* Se (space group P3$_1$21), neutral $\mathrm{O_{i}}$, 27-atom supercell, referenced to the pure elements: PBE+D3(BJ) E$_f$ 0.1 eV
* TeSe$_5$ (space group C2): PET-OMat-S+D3(BJ) (machine-learned potential) bulk modulus 28 GPa
* Sc2AlInN4 (space group Cm): PET-OMat-S (machine-learned potential) V/N 11 Å3/atom
* HgSbS$_3$, 2D sheet: PBE electron affinity (EA) 4.9 eV
* B2 RuAl(110), 8.4 Å slab: MACE-MPA-0 (machine-learned potential) surface energy 2.3 J/m^2
* IrSn$_2$(111) (space group Fm-3m), 3.7 Å slab: r²SCAN (remark: doubtful: it includes the strain energy of another functional's geometry) surface energy 0.8 J/m^2
* KBa$_4$Sb$_3$O (space group I4/mcm), neutral $\mathrm{Ba_{i}}$, 36-atom supercell: r²SCAN displacement d$_{max}$ of the most displaced host atom 1.587 Å
* TiN(110), 10.4 Å slab: LDA (remark: doubtful: it includes the strain energy of another functional's geometry) surface energy 3.2 J/m^2
* orthorhombic perovskite NaTaO$_3$ (space group Pnma): r²SCAN theoretical E$_{gap}$ 3.2 eV; vs observed: band gap 4.0 eV (perovskite, powder, solid-state synthesis at 850 °C)
* La$_2$CuSi(110) (space group P4/mmm), 5.1 Å slab: PBE density of states within about 0.2 eV of the Fermi energy 1.034 states/eV per atom
* PtCuAl$_4$(100) (space group I422), 6.1 Å slab: WC workfunction 4.3 eV
* w-BN(11-20), 6.4 Å slab: revPBE (remark: doubtful: it includes the strain energy of another functional's geometry) surface energy 2.0 J/m^2
* β-Nb$_3$Br$_8$, 2D sheet, layer count 1: PBE+D3(BJ) ΔE$_f$ -1.1 eV per atom
* Sn$_3$SiGe$_2$C$_6$ (space group Cm): PBE mean Si–neighbor distance (4 nearest neighbors) 1.956 Å, mean Ge–neighbor distance (4 nearest neighbors) 2.065 Å
* β-PbF$_2$(111), 10.4 Å slab: PW91 (remark: doubtful: it includes the strain energy of another functional's geometry) surface energy 0.2 J/m^2
* ordered Si$_{0.25}$Ge$_{0.75}$C (space group P-43m): PBE0 theoretical E$_{gap}$ 3.4 eV